Simulation summary

crystal; space group; case; functional; single-atom argon binding energy in the host [eV]; ΔV on adding one Ar atom [Å3]; M_tot(host cell + one Ar atom) − M_tot(host cell) [μ_B]
LaNi2ZnAl4; Immm, no. 71; Ar_i; r²SCAN; -5.36; 33.0; 0.00